The V(Mo)[0] defect (site 5 of 5) in TaWMo5 intermetallic (space group I4mm) (35-atom supercell, referenced to the pure elements) was studied in HSE06 (remark: doubtful: it includes the strain energy of another functional's geometry), where its energy of formation equals 4.24 eV.
A neutral Ge vacancy in Li2MgGeTe4 (space group I-4) (32-atom cell, from the pure elements) was studied in MACE-MPA-0 (machine-learned potential), where its energy of formation equals 2.47 eV.